First-principles data

* otherwise H-covered Si(110), band of the Si-H stretch of SiH2 bonded to two Si (2 modes per cell) at the reacting site before the step Si2H5* → SiH* + SiH4(g) (at two bonded surface atoms (Si-Si2H5 and Si-H)), 1.3 nm² cell: rev-vdW-DF2 mean length of the stretching bonds 1.499 Å
* OH-terminated α-cristobalite SiO$_2$(101) with 4.9 single Si-OH groups per nm², band of the Mo-O stretch of O bonded to Mo and Si (mixed with the Si-O stretch of O bonded to Mo and Si; one mode per cell) at the reacting site after the step O-MoCl4* + H2O + H2O → O-MoCl3(OH)* + HCl + H2O (earlier: MoCl5 binds at O-H and loses Cl as HCl), lateral cell size 1.6 nm²: r²SCAN+rVV10 (remark: the product may have lower forms) mean length of the stretching bonds 1.800 Å, Cartesian force constant between the bond's two atoms (along the bond) 28.4 eV/Å², share of the named motion in the band 51 %
* hydrogen-terminated germanium (100)-(2×1) with one hydrogen atom at each end of every dimer, band of the Hf-N stretch of N bonded to two C and Hf (mixed with the rock of CH3 bonded to C; the higher in wavenumber of 2 such; one mode per cell) at the reacting site after the step Ge-H* + Hf(NEtMe)4 → Ge-Hf(NEtMe)3* + HNEtMe, lateral cell size 1.3 nm²: GGA-PBEsol (remark: the product may have lower forms) mean length of the stretching bonds 2.009 Å
* AlN(10-10) surface with each top-layer Al capped by one NH$_2$ and each top-layer N by one H, band of the free N-H stretch of hydrogen-bonded NH2 bonded to Al (one mode per cell) at the reacting site after the step N-H* + HfCl4 → N-HfCl3* + HCl, lateral cell size 0.9 nm²: GGA-PBEsol (remark: the product may have lower forms) mean length of the stretching bonds 1.021 Å